Relaxed structures from a DFT study of Pt(MeCp)Me3 adsorbed on bare NiSi(010), in the setting Pnma, whose b is the shortest axis

They can include metastable forms and reference structures, such as a clean host or a free molecule. Learned potentials proposed many of the starting structures, and made any amorphous part.

A slab (C9H16Ni40PtSi40), relaxed in r2SCAN+rVV10 with the first 32 atoms held:
106
Lattice="10.1792 0 0 0 11.0949 0 0 0 28" pbc="T T F"
Si 4.181 0.468 5
Si 9.271 0.468 5
Si 1.636 2.305 5
Si 6.726 2.305 5
Ni 5.048 3.819 5
Ni 10.138 3.819 5
Ni 2.503 4.502 5
Ni 7.593 4.502 5
Si 4.181 6.016 5
Si 9.271 6.016 5
Si 1.636 7.853 5
Si 6.726 7.853 5
Ni 5.048 9.367 5
Ni 10.138 9.367 5
Ni 2.503 10.049 5
Ni 7.593 10.049 5
Ni 2.586 1.046 6.674
Ni 7.676 1.046 6.674
Ni 0.041 1.728 6.674
Ni 5.131 1.728 6.674
Si 3.453 3.242 6.674
Si 8.543 3.242 6.674
Si 0.908 5.079 6.674
Si 5.998 5.079 6.674
Ni 2.586 6.593 6.674
Ni 7.676 6.593 6.674
Ni 0.041 7.276 6.674
Ni 5.131 7.276 6.674
Si 3.453 8.79 6.674
Si 8.543 8.79 6.674
Si 0.908 10.627 6.674
Si 5.998 10.627 6.674
Si 9.272 5.804 8.166
Si 4.186 5.86 8.209
Si 1.652 8.043 8.176
Si 6.69 8.039 8.172
Ni 10.108 9.45 8.337
Si 9.257 0.534 8.4
Si 4.181 0.57 8.419
Si 1.607 2.208 8.404
Si 6.733 2.192 8.43
Ni 5.051 3.727 8.353
Ni 10.101 3.705 8.386
Ni 2.459 4.391 8.388
Ni 7.573 4.361 8.412
Ni 4.99 9.477 8.369
Ni 7.556 10.147 8.378
Ni 2.492 10.151 8.367
Ni 7.682 6.62 9.536
Ni 2.554 6.602 9.567
Ni 0.036 7.252 9.554
Ni 5.122 7.294 9.683
Si 5.985 5.172 9.889
Si 8.525 8.709 9.881
Si 0.799 5.132 9.97
Si 3.424 8.739 9.986
Ni 0.021 1.592 10.149
Si 3.509 3.275 10.146
Ni 2.544 1.096 10.198
Ni 7.661 1.07 10.223
Ni 5.134 1.703 10.222
Si 0.977 10.484 10.198
Si 6.003 10.545 10.222
Si 8.699 3.314 10.358
Ni 2.496 4.897 11.424
Ni 4.989 4.176 11.55
Ni 7.546 4.979 11.465
Si 9.297 6.513 11.528
Si 1.677 7.416 11.469
Si 6.854 7.432 11.519
Ni 10.086 8.888 11.508
Si 4.095 0.135 11.6
Si 1.544 2.756 11.552
Si 4.256 6.366 11.561
Ni 7.565 9.685 11.574
Si 9.299 0.058 11.747
Si 6.696 2.696 11.734
Ni 5.013 8.791 11.763
Ni 2.44 9.615 11.77
Ni 10.088 4.398 11.906
Pt 10.008 2.008 12.885
C 4.259 0.034 13.508
C 6.789 2.263 13.579
H 0.103 4.871 13.709
C 5.164 9.956 13.668
C 2.89 10.552 13.733
H 6.891 1.194 13.769
H 6.234 10.041 13.815
H 2.008 0.066 13.875
C 4.401 8.815 13.91
H 4.512 0.943 14.047
H 7.629 2.783 14.04
C 2.988 9.19 13.995
H 5.876 2.632 14.058
C 0.034 3.819 14.097
H 2.031 7.286 14.324
H 4.786 7.864 14.25
H 0.95 8.681 14.458
C 9.989 1.005 14.734
H 0.962 3.679 14.651
C 1.962 8.325 14.652
H 10.072 11.017 14.665
H 9.365 3.824 14.784
H 9.041 1.251 15.219
H 0.624 1.397 15.346
H 2.135 8.34 15.735

A slab (C9H16Ni40PtSi40), relaxed in rev-vdW-DF2 with the first 32 atoms held:
106
Lattice="10.2708 0 0 0 11.1947 0 0 0 28.252" pbc="T T F"
Si 4.219 0.472 5.045
Si 9.354 0.472 5.045
Si 1.651 2.326 5.045
Si 6.787 2.326 5.045
Ni 5.093 3.853 5.045
Ni 10.229 3.853 5.045
Ni 2.526 4.543 5.045
Ni 7.661 4.543 5.045
Si 4.219 6.07 5.045
Si 9.354 6.07 5.045
Si 1.651 7.924 5.045
Si 6.787 7.924 5.045
Ni 5.093 9.451 5.045
Ni 10.229 9.451 5.045
Ni 2.526 10.139 5.045
Ni 7.661 10.139 5.045
Ni 2.609 1.055 6.734
Ni 7.745 1.055 6.734
Ni 0.041 1.744 6.734
Ni 5.177 1.744 6.734
Si 3.484 3.271 6.734
Si 8.62 3.271 6.734
Si 0.916 5.125 6.734
Si 6.052 5.125 6.734
Ni 2.609 6.652 6.734
Ni 7.745 6.652 6.734
Ni 0.041 7.341 6.734
Ni 5.177 7.341 6.734
Si 3.484 8.869 6.734
Si 8.62 8.869 6.734
Si 0.916 10.723 6.734
Si 6.052 10.723 6.734
Si 9.346 5.868 8.243
Si 4.214 5.926 8.289
Si 1.658 8.103 8.254
Si 6.739 8.099 8.252
Ni 5.095 3.767 8.42
Ni 10.2 9.538 8.409
Ni 5.035 9.566 8.445
Ni 2.512 10.236 8.439
Ni 7.619 10.234 8.449
Si 9.325 0.542 8.475
Si 4.204 0.579 8.49
Si 1.608 2.229 8.475
Si 6.782 2.211 8.502
Ni 10.189 3.744 8.454
Ni 2.481 4.431 8.453
Ni 7.642 4.398 8.482
Ni 7.751 6.684 9.637
Ni 2.575 6.664 9.671
Ni 0.035 7.312 9.655
Ni 5.167 7.353 9.789
Si 0.824 5.17 10.045
Si 6.049 5.213 9.966
Si 8.612 8.796 9.958
Si 3.467 8.824 10.068
Ni 0.017 1.612 10.233
Si 3.549 3.315 10.223
Ni 2.563 1.109 10.28
Ni 7.727 1.079 10.31
Ni 5.181 1.724 10.302
Si 0.984 10.581 10.286
Si 6.059 10.638 10.311
Si 8.762 3.342 10.43
Ni 2.522 4.926 11.534
Ni 5.04 4.21 11.644
Ni 7.613 5.014 11.573
Si 9.395 6.54 11.644
Si 1.703 7.514 11.584
Si 6.929 7.52 11.639
Ni 10.174 8.976 11.614
Si 4.133 0.152 11.687
Si 1.567 2.759 11.659
Si 4.301 6.406 11.691
Ni 7.638 9.778 11.669
Si 9.37 0.068 11.847
Si 6.751 2.711 11.835
Ni 5.062 8.876 11.872
Ni 2.471 9.719 11.865
Ni 10.184 4.4 11.981
Pt 10.105 2.009 13.003
C 4.292 0.046 13.607
C 6.845 2.279 13.69
H 0.134 4.864 13.829
C 5.209 10.073 13.77
C 2.923 10.653 13.832
H 6.97 1.205 13.884
H 6.284 10.17 13.929
H 2.034 0.069 13.986
C 4.452 8.92 14.012
H 4.538 0.966 14.148
C 3.032 9.285 14.097
H 5.914 2.633 14.166
H 7.678 2.823 14.155
C 0.058 3.813 14.23
H 2.071 7.37 14.429
H 4.847 7.97 14.373
H 0.989 8.777 14.593
C 10.066 0.976 14.847
H 0.993 3.664 14.787
C 2.012 8.415 14.767
H 10.143 11.08 14.758
H 9.473 3.82 14.919
H 9.109 1.223 15.331
H 0.614 1.355 15.475
H 2.202 8.421 15.855

A slab (C9H16Ni40PtSi40), relaxed in vdW-DF2 with the first 32 atoms held:
106
Lattice="10.5823 0 0 0 11.5342 0 0 0 29.1088" pbc="T T F"
Si 4.347 0.486 5.198
Si 9.638 0.486 5.198
Si 1.701 2.396 5.198
Si 6.992 2.396 5.198
Ni 5.248 3.97 5.198
Ni 10.54 3.97 5.198
Ni 2.602 4.68 5.198
Ni 7.894 4.68 5.198
Si 4.347 6.254 5.198
Si 9.638 6.254 5.198
Si 1.701 8.164 5.198
Si 6.992 8.164 5.198
Ni 5.248 9.738 5.198
Ni 10.54 9.738 5.198
Ni 2.602 10.447 5.198
Ni 7.894 10.447 5.198
Ni 2.688 1.087 6.938
Ni 7.98 1.087 6.938
Ni 0.043 1.796 6.938
Ni 5.334 1.796 6.938
Si 3.59 3.37 6.938
Si 8.881 3.37 6.938
Si 0.944 5.28 6.938
Si 6.236 5.28 6.938
Ni 2.688 6.854 6.938
Ni 7.98 6.854 6.938
Ni 0.043 7.564 6.938
Ni 5.334 7.564 6.938
Si 3.59 9.138 6.938
Si 8.881 9.138 6.938
Si 0.944 11.048 6.938
Si 6.236 11.048 6.938
Ni 5.261 3.953 8.643
Si 4.309 6.185 8.592
Si 9.605 6.163 8.574
Si 1.681 8.245 8.588
Si 6.949 8.249 8.587
Ni 2.612 10.466 8.648
Ni 7.899 10.466 8.646
Si 4.327 0.518 8.707
Si 9.612 0.506 8.688
Si 1.666 2.364 8.698
Si 6.962 2.366 8.684
Ni 10.543 3.956 8.651
Ni 2.599 4.607 8.674
Ni 7.891 4.6 8.691
Ni 5.237 9.817 8.695
Ni 10.547 9.806 8.666
Ni 2.644 6.888 10.232
Ni 7.956 6.911 10.212
Ni 0.008 7.524 10.185
Ni 5.286 7.528 10.237
Si 0.922 5.339 10.326
Si 6.221 5.383 10.285
Si 3.542 9.075 10.343
Si 8.882 9.075 10.295
Si 3.649 3.3 10.393
Si 6.289 11.116 10.449
Ni 2.687 1.132 10.541
Ni 7.976 1.14 10.482
Ni 0.03 1.728 10.451
Si 8.906 3.305 10.478
Si 1 11.073 10.459
Ni 5.34 1.732 10.57
Ni 5.205 4.133 11.849
Ni 2.614 4.739 11.792
Ni 7.845 4.801 11.778
Ni 5.241 9.635 11.758
Ni 10.488 9.644 11.827
Ni 10.512 4.1 11.946
Ni 7.899 10.323 11.897
Si 9.641 6.247 11.97
Si 4.34 6.271 12.048
Si 1.617 8.108 11.983
Si 6.996 8.171 11.99
Ni 2.536 10.25 12.014
Si 1.703 2.618 12.083
Si 4.301 0.234 12.153
Si 9.639 0.281 12.2
Si 6.946 2.643 12.166
Pt 0.07 1.952 13.651
C 7.177 2.269 14.037
C 4.199 0.408 14.144
H 1.934 0.109 14.263
H 7.436 1.238 14.263
H 4.217 1.46 14.432
H 7.971 2.915 14.419
C 2.909 11.204 14.403
H 6.252 2.531 14.559
H 1.007 4.393 14.718
C 5.222 11.047 14.758
H 6.281 11.242 14.769
C 0.79 3.415 15.143
C 3.18 10.015 15.052
H 2.398 8.006 15.152
C 4.618 9.92 15.24
H 10.106 11.223 15.195
H 1.168 9.272 15.3
C 10.259 0.742 15.426
H 1.689 3.003 15.606
C 2.192 9.001 15.559
H 5.122 9.075 15.69
H 9.352 1.161 15.866
H 10.575 3.493 15.883
H 0.51 0.861 16.116
H 2.262 8.92 16.649
